- zincblende Al$_{0.67}$Sc$_{0.33}$N with 4.17% of the cations replaced by Mg and 4.17% of the anions by O, relaxed lattice parameters and positions (zero stress), one Al$_{30}$Sc$_{16}$Mg$_2$N$_{46}$O$_2$ SQS, no configurational averaging: r²SCAN+rVV10 cell volume normalised by the number of cation sites 23.39 Å³
- rock salt Al0.67Sc0.33N with Mg on 18.8% of the cation sites and compensating vacancies on 6.25% of the N sites, stress-free, one quasi-random Al23Sc16Mg9N45 cell: r²SCAN+rVV10 cell volume normalised by the number of cation sites 19.75 Å³
- vacancy-compensated Mg-doped Pca2₁ HfO$_2$, Mg on 3.12% of cation sites and vacancies on 1.56% of O sites, (111) film under +2% biaxial strain, one quasirandom Hf$_{31}$MgO$_{63}$ supercell, lowest of the unconstrained polarization-reversal paths found, 32 f.u. reversed: r²SCAN+rVV10 average volume per cation in the transition-state structure 33.70 Å³, calculated energy band gap (at the transition state) 4.5 eV
- Pca21-phase HfO$_2$ doped with 6.25% Al and 6.25% Sc (cation-site basis) and containing 3.12% compensating O vacancies (O-site basis), fully relaxed at zero stress, one Hf$_{28}$Al$_2$Sc$_2$O$_{62}$ special quasirandom structure, uniform switching path that exchanges the polar and spacer layers: r²SCAN+rVV10 average volume per cation in the transition-state structure 32.95 Å³, calculated energy band gap (at the transition state) 4.5 eV
- Si-substituted Pca2₁ Hf$_{0.5}$Zr$_{0.5}$O$_2$, 6.25% of cation sites, (001) film under -2% biaxial strain, one quasirandom Hf$_{15}$Zr$_{15}$Si$_2$O$_{64}$ supercell, lowest of the unconstrained polarization-reversal paths found, 32 f.u. reversed: r²SCAN+rVV10 average volume per cation in the transition-state structure 32.56 Å³, calculated energy band gap (at the transition state) 4.5 eV
- polar orthorhombic (Pca21) ZrO2 with Ti on 6.25% of the cation sites, (111) film at +1% biaxial strain, one quasi-random Zr30Ti2O64 cell, lowest unconstrained path found for polarization reversal in 32 formula units: r²SCAN+rVV10 average volume per cation in the transition-state structure 33.95 Å³, calculated energy band gap (at the transition state) 3.7 eV
- Al:ZrO$_2$ in the antipolar Pbca phase, 6.25 cation% Al, with compensating V_O on 1.56% of O sites, in-plane lattice fixed to the polar phase's (001) plane at 0% biaxial strain, most stable orientation of this phase, one Zr$_{30}$Al$_2$O$_{63}$ special quasirandom structure: r²SCAN+rVV10 cell volume normalised by the number of cation sites 33.27 Å³, average in-plane stress (positive = tensile, negative = compressive) -0.2 GPa
- polar o-phase of HfO$_2$ (space group Pca2_1) doped with Mo at 12.5% of cation sites and charge-balanced by vacancies on 6.25% of cation sites, zero pressure, single Hf$_{26}$Mo$_4$O$_{64}$ SQS realization, uniform (no nucleation or domain walls) switching via Pbcm with through-plane O displacement past the cations: r²SCAN+rVV10 average volume per cation in the transition-state structure 32.48 Å³, calculated energy band gap (at the transition state) 2.2 eV
- polar Pca2₁ Hf$_{0.5}$Zr$_{0.5}$O$_2$ with cation-site fractions of 12.5% Y and 12.5% Nb, zero pressure, single Hf$_{12}$Zr$_{12}$Y$_4$Nb$_4$O$_{64}$ SQS realization, uniform (no nucleation or domain walls) switching through the tetragonal phase: r²SCAN+rVV10 average volume per cation in the transition-state structure 34.02 Å³, calculated energy band gap (at the transition state) 3.6 eV
- wurtzite AlN with La on 8.33% of the cation sites, (0001) film at -1% biaxial strain, one quasi-random Al44La4N48 cell, lowest unconstrained path found for polarization reversal in 48 formula units: r²SCAN+rVV10 average volume per cation in the transition-state structure 22.51 Å³, lattice parameter ratio c/a of the transition-state structure 1.667, calculated energy band gap (at the transition state) 3.2 eV
- rock salt-type GaN:Mg,Ti (16.7% Mg, 16.7% Ti, relative to all cations), relaxed lattice parameters and positions (zero stress), one Ga$_{32}$Mg$_8$Ti$_8$N$_{48}$ SQS, no configurational averaging: r²SCAN+rVV10 cell volume normalised by the number of cation sites 18.99 Å³
- polar orthorhombic ZrO$_2$ (space group Pca2₁), film orientation (001), biaxial strain +1%, switching mode uniform, path via Pbcm with O through the cation planes: r²SCAN+rVV10 average volume per cation in the transition-state structure 33.32 Å³, calculated energy band gap (at the transition state) 4.3 eV
- layered hexagonal (held flat) Ga0.75Sc0.25N with Gd on 8.33% of the cation sites, stress-free, one quasi-random Ga32Sc12Gd4N48 cell: r²SCAN+rVV10 cell volume normalised by the number of cation sites 24.22 Å³, ratio of lattice constants c/a 1.331
- vacancy-compensated Y-doped Pca2₁ Hf$_{0.5}$Zr$_{0.5}$O$_2$, Y on 6.25% of cation sites and vacancies on 1.56% of O sites, in-plane lattice fixed to the polar phase's (001) plane at 0% biaxial strain, most stable orientation of this phase, one Hf$_{15}$Zr$_{15}$Y$_2$O$_{63}$ special quasirandom structure: r²SCAN+rVV10 cell volume normalised by the number of cation sites 33.86 Å³, average in-plane stress (positive = tensile, negative = compressive) 0.0 GPa
- vacancy-compensated Gd-doped Pca2₁ HfO$_2$, Gd on 12.5% of cation sites and vacancies on 3.12% of O sites, zero pressure, single Hf$_{28}$Gd$_4$O$_{62}$ SQS realization, uniform (no nucleation or domain walls) switching through the tetragonal phase: r²SCAN+rVV10 (remark: 4f levels left out) average volume per cation in the transition-state structure 33.93 Å³, calculated energy band gap (at the transition state) 4.4 eV
- wz-Al$_{0.67}$Sc$_{0.33}$N containing compensating V$_{cation}$ (4.17% of cation sites) and V_N (4.17% of N sites), relaxed lattice parameters and positions (zero stress), one Al$_{30}$Sc$_{16}$N$_{46}$ SQS, no configurational averaging: r²SCAN+rVV10 cell volume normalised by the number of cation sites 22.52 Å³, ratio of lattice constants c/a 1.402, mean internal coordinate u 0.4397
- GaN (wurtzite), Sc content 16.7% of cation sites, (0001) film under +1% biaxial strain, one quasirandom Ga$_{40}$Sc$_8$N$_{48}$ supercell, lowest of the unconstrained polarization-reversal paths found, 48 f.u. reversed: r²SCAN+rVV10 average volume per cation in the transition-state structure 24.16 Å³, lattice parameter ratio c/a of the transition-state structure 1.600, calculated energy band gap (at the transition state) 2.3 eV
- AlN with 16.7% cation-site Gd doping in the layered-hexagonal (h-BN-type) phase, layers held planar, relaxed lattice parameters and positions (zero stress), one Al$_{40}$Gd$_8$N$_{48}$ SQS, no configurational averaging: r²SCAN+rVV10 cell volume normalised by the number of cation sites 22.17 Å³, ratio of lattice constants c/a 1.284
- zinc blende AlN, variable-cell relaxation to zero stress: r²SCAN+rVV10 cell volume normalised by the number of cation sites 20.80 Å³
- vacancy-compensated Gd-doped Pca2₁ Hf$_{0.5}$Zr$_{0.5}$O$_2$, Gd on 6.25% of cation sites and vacancies on 1.56% of O sites, film orientation (001), biaxial strain -2%, one Hf$_{15}$Zr$_{15}$Gd$_2$O$_{63}$ SQS, switching path: uniform, via tetragonal: r²SCAN+rVV10 (remark: 4f levels left out) average volume per cation in the transition-state structure 33.03 Å³, calculated energy band gap (at the transition state) 4.1 eV
- o-Hf$_{0.5}$Zr$_{0.5}$O$_2$ (Pca2₁, polar) with 3.12% of O sites vacant and uncompensated, (111) film, ε$_{xx}$ = ε$_{yy}$ = 0%, single SQS cell (Hf$_{16}$Zr$_{16}$O$_{62}$): r²SCAN+rVV10 cell volume normalised by the number of cation sites 33.37 Å³, mean polar displacement of the anions from their fluorite sites 0.306 Å, average in-plane stress (positive = tensile, negative = compressive) 0.1 GPa
- Sn-substituted Pca2₁ Hf$_{0.5}$Zr$_{0.5}$O$_2$, 18.8% of cation sites, zero pressure, single Hf$_{13}$Zr$_{13}$Sn$_6$O$_{64}$ SQS realization, uniform (no nucleation or domain walls) switching through the tetragonal phase: r²SCAN+rVV10 average volume per cation in the transition-state structure 33.81 Å³, calculated energy band gap (at the transition state) 4.3 eV
- wurtzite AlN with Ca on 8.33% of the cation sites and Si on 8.33% of the cation sites, (0001) film at 0% biaxial strain, one quasi-random Al40Ca4Si4N48 cell, uniform polarization reversal through the layered hexagonal structure: r²SCAN+rVV10 average volume per cation in the transition-state structure 19.12 Å³, lattice parameter ratio c/a of the transition-state structure 1.425, calculated energy band gap (at the transition state) 3.5 eV
- AlN (wurtzite), Gd content 33.3% of cation sites, (0001) film under -3% biaxial strain, one quasirandom Al$_{32}$Gd$_{16}$N$_{48}$ supercell, lowest of the unconstrained polarization-reversal paths found, 48 f.u. reversed: r²SCAN+rVV10 (remark: 4f levels left out) average volume per cation in the transition-state structure 25.17 Å³, lattice parameter ratio c/a of the transition-state structure 1.694, calculated energy band gap (at the transition state) 3.0 eV
- polar Pca2₁ ZrO$_2$ with cation-site fractions of 6.25% Lu and 6.25% Ta, fully relaxed at zero stress, one Zr$_{28}$Lu$_2$Ta$_2$O$_{64}$ special quasirandom structure, uniform switching path that exchanges the polar and spacer layers: r²SCAN+rVV10 (remark: the band's highest image may be no saddle; another path to the same state is lower) average volume per cation in the transition-state structure 36.93 Å³, calculated energy band gap (at the transition state) 4.6 eV
- GaN (wurtzite), B content 8.33% of cation sites, (0001) film, ε$_{xx}$ = ε$_{yy}$ = +3%, single SQS cell (Ga$_{44}$B$_4$N$_{48}$): r²SCAN+rVV10 cell volume normalised by the number of cation sites 22.52 Å³, ratio of lattice constants c/a 1.559, mean internal coordinate u 0.3832, average in-plane stress (positive = tensile, negative = compressive) 12.6 GPa
- Pca21-phase HfO$_2$ doped with 12.5% Y and 6.25% Ce (cation-site basis) and containing 3.12% compensating O vacancies (O-site basis), relaxed lattice parameters and positions (zero stress), one Hf$_{26}$Y$_4$Ce$_2$O$_{62}$ SQS, no configurational averaging: r²SCAN+rVV10 (remark: the polar phase is strongly distorted) cell volume normalised by the number of cation sites 34.17 Å³, mean polar displacement of the anions from their fluorite sites 0.161 Å
- wurtzite-structure Al$_{0.75}$Sc$_{0.25}$N with 18.8% cation-site occupancy by zirconium and 6.25% charge-compensating metal-site vacancies, relaxed lattice parameters and positions (zero stress), one Al$_{24}$Sc$_{12}$Zr$_9$N$_{48}$ SQS, no configurational averaging: r²SCAN+rVV10 cell volume normalised by the number of cation sites 23.73 Å³, ratio of lattice constants c/a 1.366, mean internal coordinate u 0.4459
- Gd/Nb co-doped tetragonal HfO$_2$ (P42/nmc) with 6.25% Gd and 6.25% Nb on the cation sites, relaxed lattice parameters and positions (zero stress), one Hf$_{28}$Gd$_2$Nb$_2$O$_{64}$ SQS, no configurational averaging: r²SCAN+rVV10 (remark: the tetragonal cell is distorted, and is tetragonal only on average) cell volume normalised by the number of cation sites 33.47 Å³
- polar orthorhombic (Pca21) Hf0.5Zr0.5O2 with Y on 6.25% of the cation sites, Ge on 3.12% of the cation sites and compensating vacancies on 1.56% of the O sites, stress-free, one quasi-random Zr15Hf14Y2GeO63 cell: r²SCAN+rVV10 cell volume normalised by the number of cation sites 33.79 Å³, mean polar displacement of the anions from their fluorite sites 0.251 Å
- vacancy-compensated Al-doped Pca2₁ HfO$_2$, Al on 6.25% of cation sites and vacancies on 1.56% of O sites, film orientation (001), biaxial strain -2%, one Hf$_{30}$Al$_2$O$_{63}$ SQS, switching path: uniform, via tetragonal: r²SCAN+rVV10 average volume per cation in the transition-state structure 32.00 Å³, calculated energy band gap (at the transition state) 4.4 eV
- Si:HfO$_2$ in the non-polar Pbcn phase, 3.12% Si on cation sites, relaxed lattice parameters and positions (zero stress), one Hf$_{31}$SiO$_{64}$ SQS, no configurational averaging: r²SCAN+rVV10 cell volume normalised by the number of cation sites 35.90 Å³